1. cadmium sulfide in P63/mmc, no. 194: PBEsol calculated direct gap Eg,dir 0.630 eV [measured: CdS (P63mc): band gap 2.4 eV (295 K)]
2. ordered In0.5Ga0.25Al0.25As in P3m1, no. 156: HSE06 calculated direct gap Eg,dir 0.510 eV